PET-OMat-S (machine-learned potential) gives CdZnTe2 (P-4m2) a lowest zone-centre optic mode frequency (negative when imaginary) of 43.44 cm-1.
rVV10 predicts that Ga1 In3 S1 Se3 (P3m1) (at 4 GPa) has a lowest zone-centre optic mode frequency (negative when imaginary) of 27.27 cm-1.
PBEsol predicts that GaAlAs2 (Pmc21) has a lowest zone-centre optic mode frequency (negative when imaginary) of 56.37 cm-1.
PET-OMAD-S (machine-learned potential) predicts that ordered Sn<sub>0.5</sub>Si<sub>0.5</sub>O<sub>2</sub> (Cmmm) (+1.6% biaxial strain in the (001) plane) has a lowest zone-centre optic mode frequency (negative when imaginary) of 154.3 cm-1.
rigid-ion Morse (force field) predicts that MgZnO2 (R3m) (+1.5% biaxial strain in the (0001) plane, other dimensions held) has a lowest zone-centre optic mode frequency (negative when imaginary) of 119.2 cm-1.
PBEsol predicts that ordered AlP<sub>0.5</sub>Sb<sub>0.5</sub> (R3m) (-1% biaxial strain in the (0001) plane) has a lowest zone-centre optic mode frequency (negative when imaginary) of 68.17 cm-1.
PET-MAD-S 1.6 (machine-learned potential) gives the sodium platinum palladium fluoride Na<sub>4</sub>PtPdF<sub>12</sub> (R-3m) a lowest zone-centre optic mode frequency (negative when imaginary) of -116.9 cm-1.
PBEsol gives ordered K<sub>0.5</sub>Li<sub>0.5</sub>Te (P6<sub>3</sub>/mmc) (at 1.5 GPa) a lowest zone-centre optic mode frequency (negative when imaginary) of -38.06 cm-1.
GFN1-xTB (tight binding) predicts that Al3 As1 Ga2 P4 (R3m) has a lowest zone-centre optic mode frequency (negative when imaginary) of 49.52 cm-1.
r²SCAN predicts that Al1 Ga1 P1 Sb1 (P3m1) has a lowest zone-centre optic mode frequency (negative when imaginary) of 71.69 cm-1.
MACE-MPA-0+D3(BJ) (machine-learned potential) gives B2 N1 P1 (P-6m2) a lowest zone-centre optic mode frequency (negative when imaginary) of -223.6 cm-1.
LDA gives B1 Sc3 Sn1 (Pm-3m) (+1% uniaxial strain along [111]) a lowest zone-centre optic mode frequency (negative when imaginary) of 124.4 cm-1.
SevenNet-l3i5 (machine-learned potential) gives the scandium indium nitride Sc<sub>2</sub>InN<sub>3</sub> (P-3m1) a lowest zone-centre optic mode frequency (negative when imaginary) of 115.0 cm-1.
PBEsol gives rock-salt scandium monobismuthide (Fm-3m) (+0.5% uniaxial strain along [111]) a lowest zone-centre optic mode frequency (negative when imaginary) of 196.1 cm-1.
MACE-MPA-0 (machine-learned potential) gives GaN (R-3m) a lowest zone-centre optic mode frequency (negative when imaginary) of 85.42 cm-1.
PBE predicts that the hafnium tin oxide HfSn<sub>3</sub>O<sub>8</sub> (Cmmm) (-1.5% biaxial strain in the (001) plane, other dimensions held) has a lowest zone-centre optic mode frequency (negative when imaginary) of 92.52 cm-1, an orientationally averaged electronic relative permittivity ε<sub>r</sub>,∞ of 4.484 and a static refractive index n(0) averaged over directions of 2.118.